Computed values

orthorhombic Ni₃MoO₄(TeO₃)₂ (#19) was studied in r²SCAN+U, where its elastic stiffness constant C11 equals 144 GPa, its elastic stiffness constant C12 equals 32.1 GPa, its elastic stiffness constant C13 equals 32.5 GPa, its elastic stiffness constant C22 equals 98.2 GPa, its elastic stiffness constant C23 equals 26.5 GPa and its elastic stiffness constant C33 equals 78.0 GPa.

tetragonal MnIrPtAl (#119) was studied in r²SCAN, where its elastic stiffness constant C11 equals 320 GPa, its elastic stiffness constant C12 equals 142 GPa, its elastic stiffness constant C13 equals 185 GPa, its elastic stiffness constant C33 equals 284 GPa, its elastic stiffness constant C44 equals 118 GPa and its elastic stiffness constant C66 equals 133 GPa.

Within r²SCAN, La3CuAu2 (Cmmm) is found to have an elastic stiffness constant C11 of 94.2 GPa, an elastic stiffness constant C12 of 50.8 GPa, an elastic stiffness constant C13 of 53.0 GPa, an elastic stiffness constant C22 of 89.8 GPa, an elastic stiffness constant C23 of 49.8 GPa and an elastic stiffness constant C33 of 93.7 GPa.

Within r²SCAN+U, monoclinic Mn₂Nb₂O₇ (#12) is found to have an elastic stiffness constant C46 of 3.6 GPa.